[HISS] alpha-quartz SiO2 (P3221), Al on Si's site next to Ge on Si's site, net spin 2 μB at charge +1 and 1 μB at charge 0, in a metastable form at charge +1 (remark: the pair isn't bound at some charges; from an extrapolated curve; such values missed their lab check): E_rel (q = +1, from the q = 0 geometry) = 1.26 eV, Huang–Rhys factor S for relaxation in charge state +1 from the geometry of charge state 0 = 27
[HSE06] MgO, point defect O_i, total magnetic moment 1 μB for q = -1 and 0 μB for q = -2 (remark: one charge is never the lowest (negative U); such values missed their lab check): E_rel (q = -1, from the q = -2 geometry) = 2.37 eV, E_rel (q = -2, from the q = -1 geometry) = 2.73 eV
[HISS] alpha-Al2O3 (R-3c), Li on Al's site, net spin 1 μB at charge -1 and 0 μB at charge -2 (remark: such values missed their lab check): E_rel (q = -1, from the q = -2 geometry) = 1.52 eV, Huang–Rhys factor S for relaxation in charge state -1 from the geometry of charge state -2 = 22, effective vibrational energy ħΩ of the charge -1 state along the -1/-2 configuration coordinate = 62 meV, E_rel (q = -2, from the q = -1 geometry) = 1.72 eV, Huang–Rhys factor S for relaxation in charge state -2 from the geometry of charge state -1 = 24, effective vibrational energy ħΩ of the charge -2 state along the -1/-2 configuration coordinate = 67 meV
[HSE06] monoclinic HfO2 (P21/c), C on O's site next to a vacancy of O, on the O site with 4 Hf neighbours at a mean 2.20 Å and the O site with 4 Hf neighbours at a mean 2.20 Å, net spin 1 μB at charge -1 and 0 μB at charge -2, in a metastable form at charge -1 (remark: such values missed their lab check): E_rel (q = -1, from the q = -2 geometry) = 0.91 eV, Huang–Rhys factor S for relaxation in charge state -1 from the geometry of charge state -2 = 27, effective vibrational energy ħΩ of the charge -1 state along the -1/-2 configuration coordinate = 26 meV, E_rel (q = -2, from the q = -1 geometry) = 0.88 eV, Huang–Rhys factor S for relaxation in charge state -2 from the geometry of charge state -1 = 26, effective vibrational energy ħΩ of the charge -2 state along the -1/-2 configuration coordinate = 26 meV
[DD-r²SCAN] diamond cubic Si (Fd-3m), Sn on Si's site next to interstitial Cu, net spin 0 μB at charge +1 and 1 μB at charge 0 (remark: such values missed their lab check): E_rel (q = +1, from the q = 0 geometry) = 0.01 eV, Huang–Rhys factor S for relaxation in charge state +1 from the geometry of charge state 0 = 0.30, effective vibrational energy ħΩ of the charge +1 state along the +1/0 configuration coordinate = 32 meV, E_rel (q = 0, from the q = +1 geometry) = 0.01 eV, Huang–Rhys factor S for relaxation in charge state 0 from the geometry of charge state +1 = 0.29, effective vibrational energy ħΩ of the charge 0 state along the +1/0 configuration coordinate = 31 meV
[DD-r²SCAN] wurtzite GaN (P63mc), Ge on Ga's site next to Mn on Ga's site, net spin 3 μB at charge +2 and 4 μB at charge +1 (remark: the pair isn't bound at some charges; such values missed their lab check): E_rel (q = +2, from the q = +1 geometry) = 0.58 eV, Huang–Rhys factor S for relaxation in charge state +2 from the geometry of charge state +1 = 11, effective vibrational energy ħΩ of the charge +2 state along the +2/+1 configuration coordinate = 47 meV, E_rel (q = +1, from the q = +2 geometry) = 0.71 eV, Huang–Rhys factor S for relaxation in charge state +1 from the geometry of charge state +2 = 13, effective vibrational energy ħΩ of the charge +1 state along the +2/+1 configuration coordinate = 50 meV
[HISS] 4H-CSi, V_Si–P_Si center, at the h site of Si and the k site of Si, spin moment 1 μB in charge state -2 and 0 μB in charge state -3 (remark: such values missed their lab check): E_rel (q = -2, from the q = -3 geometry) = 0.46 eV, Huang–Rhys factor S for relaxation in charge state -2 from the geometry of charge state -3 = 6.0, effective vibrational energy ħΩ of the charge -2 state along the -2/-3 configuration coordinate = 71 meV, E_rel (q = -3, from the q = -2 geometry) = 0.48 eV, Huang–Rhys factor S for relaxation in charge state -3 from the geometry of charge state -2 = 5.9, effective vibrational energy ħΩ of the charge -3 state along the -2/-3 configuration coordinate = 76 meV
[HISS] ordered Hf0.5Zr0.5O2 (Pc, No. 7), point defect Ge_Hf, total magnetic moment 0 μB for q = 0 and 1 μB for q = -1 (remark: one charge is never the lowest (negative U); such values missed their lab check): E_rel (q = 0, from the q = -1 geometry) = 2.12 eV
[DD-r²SCAN] baddeleyite (O2Zr), point defect Au_Zr, μ_tot(q = -2) = 1 μB, μ_tot(q = -3) = 0 μB, q = -3 in a metastable atomic configuration (remark: such values missed their lab check): E_rel (q = -2, from the q = -3 geometry) = 1.53 eV, Huang–Rhys factor S for relaxation in charge state -2 from the geometry of charge state -3 = 56, effective vibrational energy ħΩ of the charge -2 state along the -2/-3 configuration coordinate = 24 meV, E_rel (q = -3, from the q = -2 geometry) = 1.34 eV, Huang–Rhys factor S for relaxation in charge state -3 from the geometry of charge state -2 = 53, effective vibrational energy ħΩ of the charge -3 state along the -2/-3 configuration coordinate = 22 meV
[HSE06] β-N4Si3 (P6_3/m, No. 176), V_N–O_N center, 3-fold Si-coordinated N site (mean distance 1.73 Å) and 3-fold Si-coordinated N site (mean distance 1.74 Å), total magnetic moment 0 μB for q = +2 and 1 μB for q = +1, metastable configuration for q = +2 (remark: one charge is never the lowest (negative U); the pair isn't bound at some charges; such values missed their lab check): E_rel (q = +2, from the q = +1 geometry) = 1.42 eV, Huang–Rhys factor S for relaxation in charge state +2 from the geometry of charge state +1 = 35, effective vibrational energy ħΩ of the charge +2 state along the +2/+1 configuration coordinate = 36 meV, E_rel (q = +1, from the q = +2 geometry) = 1.77 eV, Huang–Rhys factor S for relaxation in charge state +1 from the geometry of charge state +2 = 38, effective vibrational energy ħΩ of the charge +1 state along the +2/+1 configuration coordinate = 43 meV
[HISS] hexagonal La2O3 (P-3m1, No. 164), point defect N_O, total magnetic moment 0 μB for q = +5 and 1 μB for q = +4 (remark: an unsure charge correction; such values missed their lab check): E_rel (q = +5, from the q = +4 geometry) = 1.58 eV, Huang–Rhys factor S for relaxation in charge state +5 from the geometry of charge state +4 = 49, effective vibrational energy ħΩ of the charge +5 state along the +5/+4 configuration coordinate = 29 meV, E_rel (q = +4, from the q = +5 geometry) = 1.61 eV, Huang–Rhys factor S for relaxation in charge state +4 from the geometry of charge state +5 = 51, effective vibrational energy ħΩ of the charge +4 state along the +5/+4 configuration coordinate = 28 meV
[HSE06] CdTe, point defect Ru_Cd, μ_tot(q = +1) = 3 μB, μ_tot(q = 0) = 4 μB, q = +1 in a metastable atomic configuration (remark: a lower electronic state was found; from an extrapolated curve; such values missed their lab check): E_rel (q = +1, from the q = 0 geometry) = 0.22 eV, Huang–Rhys factor S for relaxation in charge state +1 from the geometry of charge state 0 = 27
[HSE06] AlN, point defect As_Al, total magnetic moment 1 μB for q = -1 and 0 μB for q = -2 (remark: one charge is never the lowest (negative U); such values missed their lab check): E_rel (q = -1, from the q = -2 geometry) = 0.92 eV, Huang–Rhys factor S for relaxation in charge state -1 from the geometry of charge state -2 = 18, effective vibrational energy ħΩ of the charge -1 state along the -1/-2 configuration coordinate = 44 meV, E_rel (q = -2, from the q = -1 geometry) = 1.00 eV, Huang–Rhys factor S for relaxation in charge state -2 from the geometry of charge state -1 = 20, effective vibrational energy ħΩ of the charge -2 state along the -1/-2 configuration coordinate = 44 meV
[HISS] monoclinic Ga2O3, point defect As_Ga, Ga site, CN = 4 (O), d_avg = 1.84 Å, M = 0 μB (q = +2), 1 μB (q = +1) (remark: one charge is never the lowest (negative U); such values missed their lab check): E_rel (q = +2, from the q = +1 geometry) = 2.49 eV, Huang–Rhys factor S for relaxation in charge state +2 from the geometry of charge state +1 = 51, effective vibrational energy ħΩ of the charge +2 state along the +2/+1 configuration coordinate = 46 meV, effective vibrational energy ħΩ of the charge +1 state along the +2/+1 configuration coordinate = 46 meV
[HSE06] AsGa, H_i–Ga_As center, total magnetic moment 1 μB for q = 0 and 0 μB for q = -1 (remark: such values missed their lab check): E_rel (q = 0, from the q = -1 geometry) = 0.19 eV, Huang–Rhys factor S for relaxation in charge state 0 from the geometry of charge state -1 = 12, effective vibrational energy ħΩ of the charge 0 state along the 0/-1 configuration coordinate = 16 meV, E_rel (q = -1, from the q = 0 geometry) = 0.26 eV, Huang–Rhys factor S for relaxation in charge state -1 from the geometry of charge state 0 = 13, effective vibrational energy ħΩ of the charge -1 state along the 0/-1 configuration coordinate = 20 meV
[HISS] cubic O3Y2, point defect Hf_Y, Y site surrounded by 6 O atoms averaging 2.28 Å away, m_tot(q = +1) = 0 μB, m_tot(q = 0) = 1 μB, q = +1 not in its ground-state configuration (remark: from an extrapolated curve; such values missed their lab check): E_rel (q = 0, from the q = +1 geometry) = 1.38 eV, Huang–Rhys factor S for relaxation in charge state 0 from the geometry of charge state +1 = 36